crystal; space group; theory; result; experiment
hexagonal FeGe; -; PBE0; Fe spin moment 2.90 μB; ordered moment 1.67 μB (hexagonal, for Fe, 4.2 K)
orthorhombic CePt; Cmcm, orthorhombic; HSE06+D3; heat of formation -1.25 eV per atom; formation enthalpy -1.076 eV/atom (298 K, high temperature calorimetry)